Calculated properties

Crystal	System	Theory	Remark	Transition-state energy referenced to the vapor-phase reactant [eV]
reaction Ru(cymene)(tmm)* → Ru(cymene)* + tmm* on Ru(0001) precovered with 7.5 NH per nm²	1.59 nm² cell, cymene: p-cymene, tmm: trimethylenemethane	RPBE//rev-vdW-DF2	the layer has a lower arrangement that the search missed; the layer rearranges into a lower form than its reference; only an estimate, as no saddle converged	4.17